With DFT (r2SCAN), we obtain for the (100) surface of MnVSb2O8 [Cmmm] (9.7 Å film) a net magnetic moment of 0.28 μB/atom.
Calculations on a neutral Sb-on-Zn antisite defect (SbZn) in Sr$_{2}$ZnNSb [P2$_{1}$/m] (calculated in a cell of 30 atoms) with hybrid DFT (HSE06) yield a theoretical widest gap near the Fermi level of 0.448 eV, a theoretical gap between filled and empty levels of 0.448 eV, a net spin moment of the cell of 1 μB and a largest spin moment on one atom of 0.177 μB.
With DFT (PBEsol), we obtain for the (110) facet of lithium metasilicate (Li$_{2}$SiO$_{3}$) [Cmc2$_{1}$] (9.3 Å thick) a theoretical band gap of 4.33 eV.
With DFT (r2SCAN), we obtain for the (11-20) surface of MgLaCu2Ga2 [P-3m1] (8.5 Å film) a density of states within about 0.2 eV of the Fermi level of 0.710 states/eV per atom.
With DFT (r2SCAN), we obtain for the (100) surface of Li3NbO4 [I4/mmm] (6.1 Å film) an electron affinity of 4.23 eV.
Calculations on a neutral vacant Zn site (VZn) in Pd$_{3}$CuZn [Cmcm] (calculated in a cell of 30 atoms) with DFT (PBEsol) yield a density of states within about 0.4 eV of the Fermi level of 0.744 states/eV per atom.
Calculations on N substituting for O (NO) (site 1 of 4) in potassium plumbite (K$_{2}$PbO$_{2}$) [P$\bar{1}$] (on 1 of 16 sublattice sites) with r²SCAN+rVV10 yield a net spin moment of the cell of 1 μB and a largest spin moment on one atom of 0.784 μB.
Calculations on As substituting for Si (AsSi) in HfNi$_{2}$Si$_{2}$ [I4/mmm] (on 1 of 18 sublattice sites) with BEEF-vdW yield a substitution energy of 0.76 eV.
Calculations on Ca$_{3}$Pt$_{2}$Ga$_{9}$ [C2/m] with hybrid DFT (HSE06) yield a density of states within about 0.4 eV of the Fermi level of 0.257 states/eV per atom.
Calculations on IrPt$_{3}$Ni$_{3}$ [R$\bar{3}$] with hybrid DFT (HSE06) yield a net magnetic moment of 0.77 μB/atom.
Calculations on the Mg$_{4}$RhAu$_{2}$Ag (11$\bar{2}$0) surface [R$\bar{3}$m] (4.5 Å thick) with hybrid DFT (HSE06) (remark: doubtful) yield a density of states within about 0.2 eV of the Fermi level of 0.395 states/eV per atom.
Calculations on BaSr$_{2}$RhO$_{5}$ [Immm] with r²SCAN-L yield a net magnetic moment of 0.03 μB/atom.
Calculations on Ti substituting for Cr (TiCr) in CuAl2-type dichromium boride (on 1 of 16 sublattice sites) with DFT (r2SCAN) yield a substitution energy of -0.31 eV.
With DFT (PBEsol), we obtain for Mo substituting for P in Cu3PSe4 [I-42m] (1 in 5) a substitution energy of 0.04 eV.
Calculations on the Sc$_{5}$Co$_{4}$Ga (110) surface [P4/mmm] (6.6 Å thick) with DFT (r2SCAN) yield a net magnetic moment of 0.26 μB/atom.
With DFT (r2SCAN), we obtain for thortveitite-type thulium disilicate (remark: not the ground state) a largest spin moment on one atom of 1.951 μB.